First-principles data

When TaW2Ti4Cr2 (C2/m) is calculated with MACE-MPA-0 (machine-learned potential), the ΔE$_f$ is 0.02 eV per atom.
When C$_{13}$H$_{16}$Ru (P2$_1$2$_1$2$_1$) (under 2 GPa) is calculated with r2SCAN+D3(BJ), the electron band mass is 3.37 m0.
We ran TM on the beryllium copper gallium selenide BeCuGaSe$_3$ (Cc) (remark: doubtful: it includes the strain energy of another functional's geometry) and found that its ΔE$_f$ is -0.50 eV per atom.
We ran r²SCAN on the calcium magnesium gold silicide CaMgAuSi$_2$ (I$\bar{4}$m2) and found that its average DOS within approximately ±0.2 eV of the Fermi level is 0.197 states/eV per atom, its arithmetic mean of the Voigt and Reuss shear moduli is 51.15 GPa, its Hill-averaged Young's modulus is 126.6 GPa, its elastic stiffness constant C$_{11}$ is 141.2 GPa, its elastic stiffness constant C$_{12}$ is 40.78 GPa and its elastic stiffness constant C$_{13}$ is 47.71 GPa.